compound	case	functional	remark	log₁₀(k1/s⁻¹), forward step, per site with θ = 1 for each adsorbed reactant, T = 200 °C	log₁₀(k1/s⁻¹), forward step, per site with θ = 1 for each adsorbed reactant, T = 300 °C	log₁₀(k1/s⁻¹), forward step, per site with θ = 1 for each adsorbed reactant, T = 400 °C
reaction RhCl(CO)2* + H* → Rh(CO)2* + HCl* on Rh(211) precovered with 11.2 H per nm²	surface cell area 1.07 nm²	harmonic transition-state theory on optB88-vdW//rev-vdW-DF2	the same calculation in rev-vdW-DF2 missed its lab check on clean surfaces' barriers; the barrier may be too low, as DFT didn't follow the whole path; DFT didn't follow the whole path; may be too fast, as any rise to the separated fragments isn't counted	0.3	2.9	4.7